First-principles data

AgCuO2 (C2/m) by r2SCAN => Drude plasma frequency 0.71 eV, rms band velocity at the Fermi level 1.37 ×10⁵ m/s, ρ·λ 148 ×10⁻¹⁶ Ω m², ωp,min 0.44 eV, maximum plasma frequency 0.90 eV, ρλ product along the best axis 96.6 ×10⁻¹⁶ Ω m²